First-principles data

With r2SCAN, we obtain for an O atom (bonded to 1 In and 2 Zn; 2.69 Å from the defect) at interstitial H (charge -1; as H on metal; nearest metals Zn at 1.7 Å, In at 2.2 Å, In at 2.4 Å, Zn at 3.1 Å and In at 3.1 Å) in a-InZnO (In:Zn = 5:1) (remark: such values missed their lab check; a learned potential made the glass; usually not the lowest form at this charge; includes a lasting rearrangement of the glass) a quadrupole coupling C_Q of ¹⁷O of 3.15 MHz and a field-gradient asymmetry η of 0.80.
With LAK on r2SCAN geometries, we obtain for an O atom (bonded to 2 In and 1 Ga; 3.65 Å from the defect) at interstitial H (charge -1; as a hydroxyl; nearest metals Zn at 2.2 Å, In at 2.4 Å, In at 2.6 Å, In at 2.8 Å and Ga at 3.3 Å) in amorphous In-Ga-Zn oxide (In:Ga:Zn = 2:3:1) (remark: such values missed their lab check; a learned potential made the glass; metals trap two of the electrons, and in HSE06 such forms are almost never as stable as charge +1) a quadrupole coupling C_Q of ¹⁷O of 5.37 MHz.
With HSE06 on r2SCAN geometries, we obtain for an O atom (bonded to 2 In and 1 Zn; 3.51 Å from the defect) at an O vacancy (charge 0; the missing O was bonded to 4 In; nearest metals In at 1.8 Å, In at 1.9 Å, In at 2.3 Å, In at 2.8 Å and Zn at 3.8 Å) in amorphous In-Ga-Zn oxide (In:Ga:Zn = 3:1:1) (remark: such values missed their lab check; a learned potential made the glass; the structure isn't a minimum in HSE06; includes a lasting rearrangement of the glass) a quadrupole coupling C_Q of ¹⁷O of 5.83 MHz.
Calculations on an O atom (bonded to 1 In and 2 Zn; 3.07 Å from the defect) at an O vacancy (charge +2; the missing O was bonded to 1 In, 1 Ga and 2 Zn; nearest metals Zn at 2.6 Å, In at 2.6 Å, Ga at 2.7 Å, Zn at 2.8 Å and Ga at 3.2 Å) in amorphous In-Ga-Zn oxide (In:Ga:Zn = 1:1:4) with HSE06 on r2SCAN geometries (remark: such values missed their lab check; a learned potential made the glass) yield a quadrupole coupling C_Q of ¹⁷O of 5.79 MHz.
With r2SCAN, we obtain for an O atom (bonded to 1 Ga and 2 Zn; 2.98 Å from the defect) at interstitial H (charge -1; as a hydroxyl; nearest metals Ga at 2.2 Å, Ga at 2.5 Å, Zn at 2.6 Å, Zn at 2.6 Å and Zn at 2.9 Å) in a-GaZnO (Ga:Zn = 1:5) (remark: such values missed their lab check; a learned potential made the glass; it may ionize in a larger cell; metals trap two of the electrons, and in HSE06 such forms are almost never as stable as charge +1) a quadrupole coupling C_Q of ¹⁷O of 5.32 MHz and a field-gradient asymmetry η of 0.18.
Calculations on an O atom (bonded to 3 In and 1 Ga; 3.59 Å from the defect) at interstitial H (charge +1; as a hydroxyl; nearest metals In at 2.5 Å, In at 2.6 Å, In at 2.8 Å, Ga at 2.9 Å and In at 3.0 Å) in a-InGaO (In:Ga = 2:1) with r2SCAN (remark: such values missed their lab check; a learned potential made the glass; includes a lasting rearrangement of the glass) yield a quadrupole coupling C_Q of ¹⁷O of 1.55 MHz and a field-gradient asymmetry η of 0.67.
With LAK on r2SCAN geometries, we obtain for an O atom (bonded to 4 In; 3.10 Å from the defect) at an O vacancy (charge +2; the missing O was bonded to 2 In and 2 Zn; nearest metals Zn at 2.0 Å, In at 2.2 Å, Zn at 2.3 Å, In at 2.4 Å and In at 3.6 Å) in amorphous In-Zn oxide (In:Zn = 2:1) (remark: such values missed their lab check; a learned potential made the glass; includes a lasting rearrangement of the glass) a quadrupole coupling C_Q of ¹⁷O of 3.73 MHz.
With r2SCAN, we obtain for an O atom (bonded to 3 Ga; 2.87 Å from the defect) at interstitial H (charge -1; as H on metal; nearest metals Ga at 1.6 Å, Ga at 2.3 Å, Ga at 2.4 Å, Ga at 2.8 Å and Ga at 3.0 Å) in a-InGaO (In:Ga = 1:5) (remark: such values missed their lab check; a learned potential made the glass; usually not the lowest form at this charge) a quadrupole coupling C_Q of ¹⁷O of 5.15 MHz and a field-gradient asymmetry η of 0.46.
Calculations on an O atom (bonded to 2 In and 1 Ga; 2.57 Å from the defect) at an O vacancy holding one H (charge -1; as H on metal; the missing O was bonded to 1 In, 1 Ga and 2 Zn; nearest metals In at 1.7 Å, Zn at 2.1 Å, Zn at 2.2 Å, Ga at 2.6 Å and Ga at 3.5 Å) in amorphous oxide with a metal composition of In:Ga:Zn = 1:1:2 with LAK on r2SCAN geometries (remark: such values missed their lab check; a learned potential made the glass; metals trap two of the electrons, and in HSE06 such forms are almost never as stable as charge +1) yield a quadrupole coupling C_Q of ¹⁷O of -4.86 MHz.
With r2SCAN, we obtain for an O atom (bonded to 3 Ga; 2.54 Å from the defect) at an O vacancy holding one H (charge +1; as H on metal; the missing O was bonded to 1 In and 2 Ga; nearest metals Ga at 1.9 Å, In at 2.2 Å, Ga at 2.3 Å, Ga at 3.1 Å and Ga at 3.7 Å) in a-InGaO (In:Ga = 1:2) (remark: such values missed their lab check; a learned potential made the glass) a quadrupole coupling C_Q of ¹⁷O of 4.88 MHz and a field-gradient asymmetry η of 0.23.
With HSE06 on r2SCAN geometries, we obtain for an O atom (bonded to 3 Ga and 1 Zn at 1.87 to 2.12 Å) in amorphous In-Ga-Zn oxide (In:Ga:Zn = 1:4:1) (defect-free, quenched sample 5) (remark: such values missed their lab check; a learned potential made the glass) a quadrupole coupling C_Q of ¹⁷O of -3.06 MHz.
Calculations on an O atom (bonded to 2 In and 2 Zn; to 2 In and 1 Zn without the defect; 3.27 Å from the defect) at interstitial H (charge -1; as a hydroxyl; nearest metals Zn at 2.6 Å, Zn at 2.7 Å, In at 2.7 Å, Ga at 3.0 Å and Zn at 3.2 Å) in amorphous In-Ga-Zn oxide (In:Ga:Zn = 2:1:2) with HSE06 on r2SCAN geometries (remark: such values missed their lab check; a learned potential made the glass; it may ionize in a larger cell; metals trap two of the electrons, and in HSE06 such forms are almost never as stable as charge +1; includes a lasting rearrangement of the glass) yield a quadrupole coupling C_Q of ¹⁷O of 2.67 MHz.
Calculations on an O atom (bonded to 1 In, 1 Ga and 1 Zn; 2.81 Å from the defect) at an O vacancy holding two H (charge 0; as two H on metals; the missing O was bonded to 4 Zn; nearest metals Zn at 1.9 Å, Zn at 1.9 Å, Zn at 1.9 Å, Zn at 2.2 Å and Ga at 3.5 Å) in amorphous oxide with a metal composition of In:Ga:Zn = 5:1:6 with r2SCAN (remark: such values missed their lab check; a learned potential made the glass) yield a quadrupole coupling C_Q of ¹⁷O of 5.02 MHz and a field-gradient asymmetry η of 0.22.
With HSE06 on r2SCAN geometries, we obtain for an O atom (neighbours Ga at 1.86 Å (which has 5 O), Ga at 1.88 Å (4 O), Ga at 2.01 Å (4 O); 2.1 Å from the defect) at an O vacancy (charge +2; the missing O was bonded to 3 Ga; nearest metals Ga at 1.9 Å, Ga at 2.2 Å, Ga at 2.9 Å, Ga at 3.0 Å and Ga at 3.2 Å) in amorphous Ga2O3 (remark: such values missed their lab check; a learned potential made the glass; includes a lasting rearrangement of the glass) a quadrupole coupling C_Q of ¹⁷O of 5.33 MHz and a field-gradient asymmetry η of 0.41.
Calculations on an O atom (bonded to 3 In and 1 Zn at 2.12 to 2.24 Å) in amorphous oxide with a metal composition of In:Ga:Zn = 3:2:1 (defect-free, quenched sample 4) with r2SCAN (remark: such values missed their lab check; a learned potential made the glass) yield a quadrupole coupling C_Q of ¹⁷O of 3.29 MHz and a field-gradient asymmetry η of 0.72.
With HSE06 on r2SCAN geometries, we obtain for an O atom (bonded to 2 Ga and 2 Zn at 1.86 to 2.40 Å) in a-GaZnO (Ga:Zn = 1:2) (defect-free, quenched sample 3) (remark: such values missed their lab check; a learned potential made the glass) a quadrupole coupling C_Q of ¹⁷O of 3.60 MHz.
With r2SCAN, we obtain for an O atom (bonded to 3 In and 1 Zn at 1.96 to 2.23 Å) in a-InZnO (In:Zn = 1:1) (defect-free, quenched sample 5) (remark: such values missed their lab check; a learned potential made the glass) a quadrupole coupling C_Q of ¹⁷O of -1.65 MHz and a field-gradient asymmetry η of 0.62.
Calculations on an O atom (neighbours Ga at 1.83 Å (which has 5 O), Ga at 1.88 Å (5 O), Ga at 1.99 Å (6 O); 2.65 Å from the defect) at interstitial H (charge -1; as H on metal; nearest metals Ga at 1.5 Å, In at 2.3 Å, Ga at 3.2 Å, In at 3.3 Å and Ga at 3.3 Å) in a-InGaO (In:Ga = 1:1) with LAK on r2SCAN geometries (remark: such values missed their lab check; a learned potential made the glass; usually not the lowest form at this charge) yield a quadrupole coupling C_Q of ¹⁷O of 4.13 MHz and a field-gradient asymmetry η of 0.70.
Calculations on an O atom (bonded to 2 In and 1 Zn; to 3 In and 1 Zn without the defect; 2.86 Å from the defect) at an O vacancy (charge +2; the missing O was bonded to 2 In and 1 Zn; nearest metals Zn at 2.4 Å, Zn at 2.6 Å, In at 2.7 Å, In at 3.0 Å and In at 3.1 Å) in amorphous In-Ga-Zn oxide (In:Ga:Zn = 2:1:3) with HSE06 on r2SCAN geometries (remark: such values missed their lab check; a learned potential made the glass) yield a quadrupole coupling C_Q of ¹⁷O of 3.08 MHz.
With HSE06 on r2SCAN geometries, we obtain for an O atom (bonded to 1 In and 3 Zn; 2.63 Å from the defect) at two interstitial H from a split H2 (charge 0; as one H on metal and a hydroxyl; the metals nearest to either H are Zn at 1.6 Å, Zn at 2.3 Å, Zn at 2.4 Å, Zn at 2.4 Å and Zn at 2.6 Å) in amorphous In-Zn oxide (In:Zn = 1:3) (remark: such values missed their lab check; a learned potential made the glass; the sign means little, as η is near 1) a quadrupole coupling C_Q of ¹⁷O of -2.08 MHz.
With HSE06 on r2SCAN geometries, we obtain for an O atom (bonded to 1 Ga and 2 Zn at 1.83 to 1.96 Å) in amorphous Ga-Zn oxide (Ga:Zn = 2:1) (defect-free, quenched sample 7) (remark: such values missed their lab check; a learned potential made the glass) a quadrupole coupling C_Q of ¹⁷O of 5.46 MHz.
With r2SCAN, we obtain for an O atom (bonded to 3 Ga; 3.26 Å from the defect) at interstitial H (charge +1; as a hydroxyl; nearest metals Ga at 2.5 Å, Zn at 2.5 Å, Zn at 2.6 Å, In at 2.8 Å and Ga at 3.0 Å) in amorphous oxide with a metal composition of In:Ga:Zn = 1:2:1 (remark: such values missed their lab check; a learned potential made the glass) a quadrupole coupling C_Q of ¹⁷O of 6.37 MHz and a field-gradient asymmetry η of 0.15.
With HSE06 on r2SCAN geometries, we obtain for an O atom (bonded to 1 In and 2 Ga; 2.85 Å from the defect) at an O vacancy holding two H (charge +2; as one H on metal and a hydroxyl; the missing O was bonded to 2 In and 2 Ga; nearest metals Ga at 1.8 Å, In at 2.4 Å, Ga at 2.4 Å, In at 2.4 Å and Ga at 3.4 Å) in a-InGaO (In:Ga = 3:1) (remark: such values missed their lab check; a learned potential made the glass) a quadrupole coupling C_Q of ¹⁷O of 3.61 MHz.
With r2SCAN, we obtain for an O atom (bonded to 4 In at 2.11 to 2.54 Å) in amorphous In-Ga-Zn oxide (In:Ga:Zn = 4:1:1) (defect-free, quenched sample 5) (remark: such values missed their lab check; a learned potential made the glass) a quadrupole coupling C_Q of ¹⁷O of 3.34 MHz and a field-gradient asymmetry η of 0.17.
Calculations on an O atom (bonded to 1 In, 2 Ga and 1 Zn at 1.89 to 2.17 Å) in a-InGaZnO₄ (cooling rate 3 K/ps) (defect-free, quenched sample 6) with r2SCAN (remark: such values missed their lab check; a learned potential made the glass) yield a quadrupole coupling C_Q of ¹⁷O of 2.99 MHz and a field-gradient asymmetry η of 0.47.
Calculations on an O atom (bonded to 2 Ga and 1 Zn; 3.36 Å from the defect) at an O vacancy holding one H (charge -1; as H on metal; the missing O was bonded to 3 Ga; nearest metals Ga at 1.6 Å, Ga at 2.1 Å, Ga at 2.2 Å, Zn at 3.2 Å and Ga at 3.6 Å) in amorphous Ga-Zn oxide (Ga:Zn = 5:1) with r2SCAN (remark: such values missed their lab check; a learned potential made the glass; metals trap two of the electrons; the sign means little, as η is near 1) yield a quadrupole coupling C_Q of ¹⁷O of 4.93 MHz and a field-gradient asymmetry η of 0.94.
With r2SCAN, we obtain for an O atom (bonded to 3 In and 1 Zn; 3.78 Å from the defect) at an O vacancy (charge +2; the missing O was bonded to 2 In and 2 Zn; nearest metals Zn at 2.2 Å, In at 2.5 Å, In at 2.6 Å, Zn at 2.7 Å and Zn at 3.1 Å) in a-InZnO (In:Zn = 1:2) (remark: such values missed their lab check; a learned potential made the glass) a quadrupole coupling C_Q of ¹⁷O of -1.56 MHz and a field-gradient asymmetry η of 0.61.
With r2SCAN, we obtain for an O atom (bonded to 1 In and 2 Ga at 1.83 to 2.16 Å) in amorphous oxide with a metal composition of In:Ga:Zn = 2:1:1 (defect-free, quenched sample 8) (remark: such values missed their lab check; a learned potential made the glass) a quadrupole coupling C_Q of ¹⁷O of 4.48 MHz and a field-gradient asymmetry η of 0.40.
Calculations on an O atom (bonded to 3 Ga; 3.52 Å from the defect) at interstitial H (charge -1; as a hydroxyl; nearest metals Ga at 2.4 Å, Zn at 2.5 Å, Zn at 2.5 Å, Ga at 2.8 Å and Ga at 3.0 Å) in a-GaZnO (Ga:Zn = 1:1) with LAK on r2SCAN geometries (remark: such values missed their lab check; a learned potential made the glass; metals trap two of the electrons) yield a quadrupole coupling C_Q of ¹⁷O of 5.67 MHz.
Calculations on an O atom (bonded to 3 In; 3.40 Å from the defect) at an O vacancy (charge +2; the missing O was bonded to 3 In; nearest metals In at 2.0 Å, In at 2.1 Å, In at 2.2 Å, In at 3.4 Å and In at 3.6 Å) in am-In₂O₃ with r2SCAN (remark: such values missed their lab check; a learned potential made the glass) yield a quadrupole coupling C_Q of ¹⁷O of 4.66 MHz and a field-gradient asymmetry η of 0.40.
With r2SCAN, we obtain for an O atom (bonded to 3 In and 1 Zn; 3.08 Å from the defect) at an O vacancy (charge +2; the missing O was bonded to 3 In and 1 Zn; nearest metals In at 2.0 Å, Zn at 2.2 Å, In at 2.2 Å, In at 2.9 Å and Zn at 3.1 Å) in amorphous In-Ga-Zn oxide (In:Ga:Zn = 10:1:1) (remark: such values missed their lab check; a learned potential made the glass; includes a lasting rearrangement of the glass) a quadrupole coupling C_Q of ¹⁷O of 1.24 MHz and a field-gradient asymmetry η of 0.10.
With HSE06 on r2SCAN geometries, we obtain for an O atom (bonded to 1 In and 2 Ga; 3.14 Å from the defect) at an O vacancy holding one H (charge -1; as H on metal; the missing O was bonded to 2 Ga and 1 Zn; nearest metals Ga at 1.5 Å, Ga at 1.6 Å, Zn at 2.0 Å, Ga at 3.5 Å and Zn at 3.5 Å) in amorphous oxide with a metal composition of In:Ga:Zn = 1:3:2 (remark: such values missed their lab check; a learned potential made the glass; metals trap two of the electrons, and in HSE06 such forms are almost never as stable as charge +1) a quadrupole coupling C_Q of ¹⁷O of 5.18 MHz.